Simulation summary

| Formula | Space group | System | Functional | Remark | Result |
|---|---|---|---|---|---|
| rhombohedral ZnAg2La | R-3m | Ag_Zn×, 32 atoms per supercell | DFT-r2SCAN | - | density of states within about 0.4 eV of the Fermi energy 0.644 states/eV per atom |
| orthorhombic Al2MgBaSi | Imm2 | V_Ba×, 25 atoms per supercell | DFT-PBEsol | - | density of states within about 0.4 eV of the Fermi energy 0.322 states/eV per atom |
| MgRu6As4 | P-6m2 | Fe substituting for Ru (4-fold site), 1 in 18 | DFT-HSE06 | - | density of states within about 0.4 eV of the Fermi energy 0.373 states/eV per atom |
| trigonal Ga2ZnY3 | P-3m1 | Y_Zn×, 36 atoms per supercell | DFT-r2SCAN | - | density of states within about 0.4 eV of the Fermi energy 0.658 states/eV per atom |
| gamma-Ti3O5 | - | Se_O (site 1 of 3), 1 out of 20 | DFT-PBEsol | doubtful: the average over energy may be far from the value at the Fermi level itself, and can even change the other way | density of states within about 0.4 eV of the Fermi energy 0.681 states/eV per atom |
| Sc2Sn3Bi | I41/amd | - | DFT-PBEsol | doubtful: it relaxed to a cell whose proportions differ from the given one's by over 8% | density of states within about 0.4 eV of the Fermi energy 0.487 states/eV per atom |
| TaWMo5 | I4mm | neutral Mo-on-Ta antisite, 35-atom cell | DFT-HSE06 | - | density of states within about 0.4 eV of the Fermi energy 0.370 states/eV per atom |
| hexagonal Co3Rh3MoTa | P-6m2 | V_Co×, 24 atoms per supercell | DFT (LDA) | - | density of states within about 0.4 eV of the Fermi energy 0.994 states/eV per atom; spin polarization near E_F -6.99 %; total magnetization of the cell 3.007 μB; highest spin moment of any atom 0.489 μB |
| cubic Zn7Pt | Fm-3m | - | DFT-r2SCAN | - | density of states within about 0.4 eV of the Fermi energy 0.224 states/eV per atom |
| D8m Mo5Si3 | - | Sb_Si (next to 8 Mo and 2 Si), 1 out of 18 | DFT (LDA) | - | density of states within about 0.4 eV of the Fermi energy 0.667 states/eV per atom |
| Ca2Pt4Zn3Sn | P-4m2 | Li substituting for Zn (5-fold site), 1 in 12 | DFT-PBEsol | - | density of states within about 0.4 eV of the Fermi energy 0.371 states/eV per atom |
| tetragonal AlPd6Fe | P4/mmm | Al_Fe×, 32 atoms per supercell | SCAN+rVV10 | - | density of states within about 0.4 eV of the Fermi energy 0.687 states/eV per atom; spin polarization near E_F -13.98 %; total magnetization of the cell 14.74 μB; highest spin moment of any atom 3.537 μB |
| monoclinic Mo3Nb2S7Se3 | Cm | - | GFN1-xTB (tight binding) | doubtful: it relaxed to a cell whose proportions differ from the given one's by over 8% | density of states within about 0.4 eV of the Fermi energy 0.568 states/eV per atom |
| monoclinic Au3Ni | C2/m | Pd_Ni, 1 out of 8 | optB88-vdW | - | density of states within about 0.4 eV of the Fermi energy 0.688 states/eV per atom |
| ZrGa2-type Al2Ti | - | Ag_Ti, 5.56% Ag-doped | HSE12s | - | density of states within about 0.4 eV of the Fermi energy 0.344 states/eV per atom |
| V4W3Cr | P4/mmm | - | MS-PBEl | - | density of states within about 0.4 eV of the Fermi energy 0.923 states/eV per atom |